Calculated properties

| formula | case | functional | remark | lowest principal value of the elastic dipole (positive if it expands the crystal) (charge 0) [eV] | middle principal value of the elastic dipole (positive if it expands the crystal) (charge 0) [eV] | highest principal value of the elastic dipole (positive if it expands the crystal) (charge 0) [eV] |
|---|---|---|---|---|---|---|
| α-Al$_2$O$_3$ | C–N complex (C$_\text{O}$–N$_\text{O}$), in its lowest form at each charge | DD-r2SCAN | the supercell may bias an open shell's anisotropy; not checked against measurements | 0.1 | 12.7 | 21.4 |